Computed values

La<sub>2</sub>Ir<sub>5</sub>Ge<sub>3</sub> (space group Ibam, #72), 193Ir nuclear gamma resonance (NGR) spectrum by r2SCAN -> mean isomer shift against Ir metal 0.22 mm/s
La2Ir3Ge5 (space group Ibam), 193Ir Mössbauer spectrum by r2SCAN -> mean isomer shift against Ir metal -0.08 mm/s
Ba2MgIr4Si4 (space group Cmcm), 193Ir Mössbauer spectrum by r2SCAN -> mean isomer shift against Ir metal 0.33 mm/s
La<sub>2</sub>Ir<sub>4</sub>SnSb<sub>3</sub> (space group P-4m2, #115), 193Ir nuclear gamma resonance (NGR) spectrum by r2SCAN -> mean isomer shift against Ir metal -0.66 mm/s
Ca<sub>2</sub>Ir<sub>4</sub>PtB<sub>4</sub> (space group Fmmm, #69), 193Ir nuclear gamma resonance (NGR) spectrum by r2SCAN -> mean isomer shift against Ir metal 0.19 mm/s
Ir3InGa2 (space group P4/mmm), 193Ir Mössbauer spectrum by r2SCAN -> mean isomer shift against Ir metal -1.23 mm/s
ZrIr<sub>5</sub>Al<sub>4</sub> (space group P4/mmm, #123), 193Ir nuclear gamma resonance (NGR) spectrum by r2SCAN -> mean isomer shift against Ir metal -0.09 mm/s
LaCoIr (space group C2/m, #12), 193Ir nuclear gamma resonance (NGR) spectrum by r2SCAN -> mean isomer shift against Ir metal 1.31 mm/s